RuB2 (100) [Pmmn], 10.0 Å thin film / DFT-PBEsol / surface energy γ: 2.93 J/m2
pyrochlore Ca2Ru2O7, point defect Mg_Ca, site fraction 1/8 / hybrid DFT (HSE06) (remark: doubtful: the cell isn't fully relaxed) / density of states within about 0.4 eV of the Fermi energy: 0.207 states/eV per atom
Nb5Ni4P4 [P-1], point defect Sb_P, site fraction 1/8 / DFT-PBEsol / density of states within about 0.4 eV of the Fermi energy: 0.515 states/eV per atom
Fe5Pt4Pd [P4/mmm] / DFT (r2SCAN) / lattice constant a: 2.731 Å / lattice parameter c: 18.59 Å / ρ: 13.96 g/cm^3 / mean NN distance: 2.679 Å / minimum nearest-neighbour distance: 2.674 Å
Pt2CuAl (100) [I4/mmm], 8.0 Å thin film / SOGGA / surface energy γ: 2.35 J/m2
HfNb2TiO8 (010) [Cmm2], 10.1 Å thin film / DFT-PBEsol / electron work function: 4.11 eV
ZrPd14In [P4/mmm] / hybrid DFT (HSE06) / density of states within about 0.4 eV of the Fermi energy: 0.653 states/eV per atom
Pt4S3Se3Te2 [P1], V substituting for Pt (next to 5 S and 1 Se), 1 in 8 / r2SCAN+D3(BJ) / ΔE_sub: -1.31 eV
NiAgCu2 [R3m], (11-20) surface, 3.9 Å film / hybrid DFT (HSE06) (remark: doubtful) / electron work function: 4.16 eV
Sr4In3AuN4 [I4mm] / DFT (r2SCAN) / ΔHf: -0.56 eV/atom
Sc2GeSe4 [R3m], neutral point defect V_Se (site 1 of 4), simulation box of 28 atoms / r2SCAN+rVV10 / average nearest-neighbor outward relaxation at the defect site: -0.107 Å / displacement d_max of the most displaced host atom: 0.236 Å
Pd2Au8Ag, (110) film, about 8 Å thick (on the ordered crystal's own axes), with Ni for the outermost Au / hybrid DFT (HSE06) / magnetization M: 0.09 μ_B/atom